First-principles data

DFT (r2SCAN) gives Pd12VTa2 (I4/m) a density of states within about 0.4 eV of the Fermi energy of 0.793 states/eV per atom.

r²SCAN+D3(BJ) predicts that Ga2Sb2Se3Te3 (P2/m) has a bulk modulus K of 33 GPa.

OFR2 predicts that C7H7ClO4 (P-1) (remark: doubtful) has a directional harmonic mean hole mass ⟨1/m_h*⟩⁻¹ of 5.172 m_e.

AM05 predicts that W5Mo3 (Im-3m) (same cell size and shape as Nb3W5) has a density of states within about 0.2 eV of the Fermi energy of 0.546 states/eV per atom.

MS1 gives AgRuP (F-43m) a ΔH_f of 0.16 eV atom⁻¹.

hybrid DFT (HSE06) gives FeRuP4 (P2/m) (+1% biaxial strain parallel to (001)) a calculated band-gap energy of 1.09 eV.

PET-OMat-S+D3(BJ) (machine-learned potential) predicts that C6Cl2N2S4 (P21/c) (+2.4% biaxial strain parallel to (001)) (remark: doubtful: it relaxed to a cell whose proportions differ from the given one's by over 8%) has a strain energy of 1.222 meV per atom and an average in-plane stress (tensile positive) of 0.384 GPa.

DFT (r2SCAN) predicts that Zn4Mg3STe6 (R3m) has a mass per unit volume of 4.608 g cm⁻³, a ⟨d_NN⟩ of 2.613 Å, an a of 4.344 Å, a lattice parameter c of 74.87 Å and a ⟨d⟩ from the Zn site to its 4 NNs of 2.638 Å.

DFT (r2SCAN) predicts that Au3CuNi2Pt6Ir4 (P1) (pressure: 6 GPa) has a density of states within about 0.4 eV of the Fermi energy of 1.044 states/eV per atom.

PET-OMat-S (machine-learned potential) predicts that Li13Pd2 (P-1) has a bulk modulus K of 19 GPa.

AM05 gives Sc5HfAg4 (P4/mmm) a density of states within about 0.2 eV of the Fermi energy of 1.033 states/eV per atom.

DFT-PBEsol predicts that CuLu3O6 (P-1) ([010] axis strained uniaxially by -3%) has a calculated band-gap energy of 0.16 eV.

MACE-MPA-0 (machine-learned potential) gives Zr2Rh4CoNi (Cmmm) a ΔH_f of -0.56 eV atom⁻¹.

AM05 gives AuMgF5 (P-1) a V/N of 13.6 A^3/atom.

DFT-PBEsol predicts that Ru4Pd5 (I4/mmm) has a ΔH_f of 0.13 eV atom⁻¹.

SevenNet-l3i5 (machine-learned potential) predicts that AlNi6Mn (P4/mmm) has a ΔH_f of -0.28 eV atom⁻¹.

DFT (r2SCAN) gives AlGa2P3 (Cm) (+2% biaxial strain parallel to (010)) a m_e* of 0.29 m_e.

DFT (r2SCAN) gives AgCuPd6Ca8 (Fmm2) (-1.5% biaxial strain parallel to (100)) a V/N of 23.5 A^3/atom.

DFT-PBEsol predicts that La4NiO8 (Cmmm) (+1.5% shear strain between [010] and [001]) (remark: doubtful: the cells may differ in a second way, such as a distortion that only some of them made, so their differences needn't come from the stated change) has a calculated band-gap energy of 0.90 eV.

r²SCAN+rVV10 predicts that Ta5WMo4 (P4/mmm) has a V/N of 16.5 A^3/atom.

DFT (r2SCAN) gives TaNb2VN4 (Pmm2) (at 6 GPa) (remark: without LO-TO splitting) a highest-frequency Γ mode without LO–TO splitting of 679 1/cm.

SevenNet-l3i5 (machine-learned potential) predicts that PdNi2Cu2In (P3m1) has a C11 of 198.1 GPa, a C12 of 112.4 GPa, a C13 of 79.60 GPa, a C33 of 216.0 GPa and a C44 of 13.20 GPa.

DFT-PBEsol gives Al4CoLa (Cmcm) a calculated band-gap energy of 0.00 eV.

hybrid DFT (HSE06) gives Nb2Ca3O8 (R-3m) a calculated minimum vertical band gap of 5.827 eV.